DFT results

[HSE] orthorhombic CrCoLiO4 (Imma, No. 74): net magnetic moment μ = 0.29 μ_B/atom
[r²SCAN+rVV10] hexagonal ordered Na0.75Li0.25S (P-6m2, No. 187): net magnetic moment μ = 0.00 μ_B/atom
[r²SCAN] orthorhombic Tc2Si (Pnma, No. 62) (remark: the magnetic order is undecided): net magnetic moment μ = 0.00 μ_B/atom
[r²SCAN] trigonal Zr2ScN3 (P-3m1, No. 164): net magnetic moment μ = 0.00 μ_B/atom